Hg2Zn5S5Te2 (R3m) was studied in Stillinger-Weber (force field), where its C44 equals 24.93 GPa, its Poisson's ratio (Voigt–Reuss–Hill average) equals 0.345, its aggregate compressional wave velocity VP equals 4.893 km s⁻¹, its polycrystalline transverse sound velocity equals 2.379 km s⁻¹ and its Debye temperature from elastic wave velocities equals 276.8 K.

Within HSE06, PtTeSe (Pmn21, no. 31) is found to have a theoretical energy gap of 0.00 eV.

Within PBEsol, AlZn2AgSe2S2 (Fmm2, no. 42) is found to have a formation energy of -0.69 eV atom⁻¹.

Within HSE06, Al2GaInN4 (R3m, no. 160) is found to have a theoretical energy gap of 2.19 eV.

GaCaSrSbO6 (I-4, no. 82) was studied in PBEsol (remark: doubtful: the cell and its end members may not have kept one structure), where its excess enthalpy over a mechanical mixture of I4/m Sr2GaSbO6 and I4/m Ca2GaSbO6 equals 2.956 meV atom⁻¹.

InSn2Au (I4/mmm, no. 139) (on the lattice of AuAg2In) was studied in HSE06 (remark: doubtful), where its mean Fermi velocity ⟨vF⟩ equals 15.76 10⁵ m/s.

MnTa4 (I4/m, no. 87) was studied in r2SCAN, where its atomic volume equals 16.6 Å^3/atom.

Sn2ZrS6 (R-3, no. 148) was studied in LDA, where its theoretical energy gap equals 0.00 eV.

Li4K2PSb (Pmm2, no. 25) was studied in HISS, where its bulk elastic modulus equals 21 GPa.

ScNaGeBr3Cl3 (P1, no. 1) was studied in r2SCAN, where its atomic volume equals 28.1 Å^3/atom.

NOClF4 (I4cm, no. 108) was studied in vdW-DF2, where its theoretical energy gap equals 1.90 eV.

ZnRh2Ba (C2/m, no. 12) was studied in MS-PBEl, where its density of states within about 0.4 eV of the Fermi energy equals 0.721 states/eV per atom.

Within HSE06, pyrite-type SnN2 is found to have a theoretical energy gap of 2.35 eV.

Within HSE06, WSrS4 (I41/a, no. 88) is found to have a ρ of 4.155 g/cm^3, a mean distance to the closest neighbouring atom of 2.339 Å, a unit-cell edge length a of 6.355 Å, a length of lattice vector c of 15.82 Å and a mean distance d_avg of the 8 nearest atoms from the Sr site of 3.166 Å.

Within PBEsol, ordered Zr3Ga0.5Al0.5 (P-6m2, no. 187) is found to have a softest optical mode frequency at q = 0 (negative if unstable) of 83.13 1/cm, a basal-plane resistivity due to electron-phonon scattering at 300 K of 86.80 μΩ-cm, a c-axis electron-phonon resistivity at 300 K of 40.74 μΩ-cm, an electron-phonon mass enhancement parameter λ of 0.627 and a 300 K electron mean free path of 6.167 nm.

Within DD-PBE0, HgZn2Te3 (P3m1) (+1.2% shear strain between [1-100] and [11-20]) is found to have a theoretical direct band gap of 0.739 eV.